Calculated properties

crystal, system, functional, Wiberg bond order between hafnium and the coordinated carboxyl oxygen, lowest Hf–OH WBI, largest Hf–O(hydroxo) Wiberg bond index, minimum Hf–water Wiberg bond order, maximum hafnium–water bond order (Wiberg)
[Hf(C₄H₆NO₄)(OH)₃(H₂O)₂]⁰(aq), "distorted octahedral, singlet, ligand bound by 1 carboxyl O, protonated at amine N; ligand, in any protonation state: L-aspartate", ωB97M-V/SMD//B3LYP-D4 with no outer waters, 0.45, 0.84, 0.85, 0.30, 0.33